Calculated properties

We ran PBEsol on Ba2TcH7 (Cm) (+6.75% shear strain between [001] and [010]) and found that its mean distance to the nearest neighbour is 1.883 Å.
When MoZr2HfN4 (Pmmm) is calculated with PBEsol (remark: without LO-TO splitting), the highest zone-center phonon frequency is 547 cm-1.
We ran PET-OMat-S (machine-learned potential) on monoclinic nickel diphosphide (+1.5% isotropic strain within the (010) plane) (remark: without LO-TO splitting) and found that its highest zone-center phonon frequency is 443 cm-1.
We ran MS2 on AlGeP (P3m1) and found that its calculated smallest direct gap is 1.467 eV.
We ran MACE-MPA-0 (machine-learned potential) on ordered ZnS0.25Se0.25Te0.5 (I-42m) and found that its bulk modulus is 51 GPa.
We ran MS0 on Pd3NiSi8 (Pm-3m) and found that its volume is 15 Å³/atom.
When Ba2SnGe (Amm2) is calculated with MS2, the calculated band gap is 0.0 eV.
We ran rSCAN on AlP (aluminum phosphide) (P4_2/mnm) (+1.5% isotropic strain within the (100) plane) and found that its energy relative to the unstrained cell is 4.156 meV/atom and its mean in-plane stress, positive in tension is 2.135 GPa.